SG4 gives the (11-20) face of β-polonium (t_film = 11.9 Å) a surface energy of 0.38 J/m².

optB86b-vdW gives the (110) surface of AgAt (F-43m) (14.1 Å film) (remark: doubtful: it includes the strain energy of another functional's geometry) a surface energy of 0.14 J/m².

r2SCAN gives the (111) face of AuCu3-type Sn3Y (t_film = 5.4 Å) a surface energy of 0.55 J/m².

PBEsol+SOC predicts that the (111) face of cobalt metal (Fm-3m) (t_film = 8.0 Å) has a surface energy of 2.41 J/m². Experiment gives Co (Fm-3m) a mean surface energy of 2.282 J/m² (high temperature, near melting point).

HSE06 predicts that the (110) surface of TiNbRu2 (P4/mmm) (4.3 Å film) (remark: doubtful: it includes the strain energy of another functional's geometry) has a surface energy of 2.43 J/m².

SevenNet-0 (machine-learned potential) predicts that the (100) face of antiperovskite Cr3NAs (t_film = 5.3 Å) has a surface energy of 1.39 J/m².

LDA predicts that the (110) face of anatase titanium(IV) oxide (I41/amd) (t_film = 5.3 Å) has a surface energy of 1.34 J/m². In the lab, TiO2 (anatase, I41/amd) shows a mean surface energy of 0.7 J/m².

LDA gives the (110) face of Rb2TeSe2 (Cmc21) (t_film = 12.7 Å) (remark: doubtful: it includes the strain energy of another functional's geometry) a surface energy of 0.32 J/m².